Calculated properties

Crystal & Symmetry & System & Method & Remark & Result & expt. \\
\hline
(001) AlGaHf surface & P4/nmm, #129 & 20.9 Å thick layer & r2SCAN meta-GGA & - & mean density of states in a window of roughly ±0.2 eV centred on E$_{F}$ 0.435 states/eV per atom & - \\
(001) LaCaSi$_{2}$ surface & Cmcm, #63 & 6.6 Å thick layer & BLYP & - & mean density of states in a window of roughly ±0.2 eV centred on E$_{F}$ 0.413 states/eV per atom & - \\
(100) CuEuOSe surface & P4/nmm, #129 & 3.9 Å thick layer & r2SCAN meta-GGA & - & mean density of states in a window of roughly ±0.2 eV centred on E$_{F}$ 0.651 states/eV per atom; spin polarization near the Fermi level 87.22 %; maximum spin magnetic moment on a single atom 6.250 Bohr magnetons & - \\
L12 FePd3 & Pm-3m & - & PBEsol+SOC & - & mean density of states in a window of roughly ±0.2 eV centred on E$_{F}$ 0.905 states/eV per atom; maximum spin magnetic moment on a single atom 3.268 Bohr magnetons; maximum absolute m$_{orb}$ over all atomic sites 0.077 Bohr magnetons & ordered moment = 2.73 μB (Cu3Au type, for Fe, 300 K, neutron diffraction and magnetization) \\
Au$_{4}$Pd$_{3}$Y & I4/mmm, #139 & - & r2SCAN meta-GGA & - & mean density of states in a window of roughly ±0.2 eV centred on E$_{F}$ 0.485 states/eV per atom & - \\
(110) InAgLa$_{4}$ surface & P4/mmm, #123 & 11.1 Å thick layer & optB86b-vdW & - & mean density of states in a window of roughly ±0.2 eV centred on E$_{F}$ 1.352 states/eV per atom & - \\
monoclinic NiCo2Se4 & C2/m & (001) surface, 15.8 Å film & TM & - & mean density of states in a window of roughly ±0.2 eV centred on E$_{F}$ 0.841 states/eV per atom & - \\
(11-20) AlB2-type tantalum diboride surface & - & 9.3 Å thick layer & WC & - & mean density of states in a window of roughly ±0.2 eV centred on E$_{F}$ 0.304 states/eV per atom & - \\
HfPd2Cu & - & (100) film, about 8 Å thick ({110} on the underlying tetragonal axes), with Au for the outermost Cu & vdW-DF3-opt2 & - & mean density of states in a window of roughly ±0.2 eV centred on E$_{F}$ 0.757 states/eV per atom & - \\
SrRuGe3 & P63/mmc & - & r2SCAN+rVV10 & doubtful & mean density of states in a window of roughly ±0.2 eV centred on E$_{F}$ 0.318 states/eV per atom & - \\
Pt$_{5}$Ta & Cmmm, #65 & - & r2SCAN meta-GGA & - & mean density of states in a window of roughly ±0.2 eV centred on E$_{F}$ 0.694 states/eV per atom & - \\
(11-20) In$_{2}$Mg$_{7}$ surface & P-31m, #162 & 5.5 Å thick layer & MS0 & doubtful: the cells may differ in a second way, such as a distortion that only some of them made, so their differences needn't come from the stated change & mean density of states in a window of roughly ±0.2 eV centred on E$_{F}$ 0.381 states/eV per atom & - \\
Al$_{5}$In & P4/mmm, #123 & - & GAM & - & mean density of states in a window of roughly ±0.2 eV centred on E$_{F}$ 0.404 states/eV per atom & - \\
InAuMgCa & - & (110)-oriented film, ~12 Å thick, indexed on the ordered crystal's axes, outermost In replaced by Al & DFT (PBEsol) & - & mean density of states in a window of roughly ±0.2 eV centred on E$_{F}$ 0.516 states/eV per atom & - \\
(110) GaInYLa surface & P4mm, #99 & 13.0 Å thick layer & r2SCAN+SOC & - & mean density of states in a window of roughly ±0.2 eV centred on E$_{F}$ 0.693 states/eV per atom & - \\
ZnZr$_{2}$Mg$_{2}$ & - & (001)-oriented film, film thickness ~10 Å, plane indexed on the ordered lattice & HSE06 hybrid DFT & - & mean density of states in a window of roughly ±0.2 eV centred on E$_{F}$ 0.547 states/eV per atom & - \\
(11-20) AgAuMgSr surface & R3m, #160 & 14.0 Å thick layer & HSE06 hybrid DFT & - & mean density of states in a window of roughly ±0.2 eV centred on E$_{F}$ 0.409 states/eV per atom & - \\
VSCl & C2/m, #12 & - & r2SCAN meta-GGA & - & mean density of states in a window of roughly ±0.2 eV centred on E$_{F}$ 0.536 states/eV per atom & - \\
(100) Al$_{2}$Cu$_{4}$Ag surface & I4/mmm, #139 & 7.5 Å thick layer & vdW-DF2 & - & mean density of states in a window of roughly ±0.2 eV centred on E$_{F}$ 0.284 states/eV per atom & - \\
Al$_{2}$InNiIr$_{2}$Ti$_{3}$ & Amm2, #38 & - & r2SCAN+rVV10 & - & mean density of states in a window of roughly ±0.2 eV centred on E$_{F}$ 0.244 states/eV per atom & - \\
(110) Pd$_{5}$ZrCa$_{4}$ surface & P4/mmm, #123 & 9.7 Å thick layer & rev-vdW-DF2 & doubtful & mean density of states in a window of roughly ±0.2 eV centred on E$_{F}$ 0.542 states/eV per atom & - \\
Ti2Sn & - & (10-10) film, about 8 Å thick, with Si for the outermost Sn & r2SCAN meta-GGA & - & mean density of states in a window of roughly ±0.2 eV centred on E$_{F}$ 0.877 states/eV per atom; spin polarization near the Fermi level 7.80 %; maximum spin magnetic moment on a single atom 0.759 Bohr magnetons & - \\
(110) AlRuMo surface & I4mm, #107 & 10.4 Å thick layer & BEEF-vdW & - & mean density of states in a window of roughly ±0.2 eV centred on E$_{F}$ 0.616 states/eV per atom & - \\
ordered CrW$_{0.5}$Mo$_{0.5}$N$_{2}$ & P-6m2, #187 & - & r2SCAN meta-GGA & - & mean density of states in a window of roughly ±0.2 eV centred on E$_{F}$ 0.523 states/eV per atom; G$_{Hill}$ 232.9 GPa; E$_{VRH}$ 575.7 GPa; elastic stiffness constant C$_{11}$ 638.8 GPa; elastic stiffness constant C$_{12}$ 206.2 GPa; elastic stiffness constant C$_{13}$ 204.2 GPa & - \\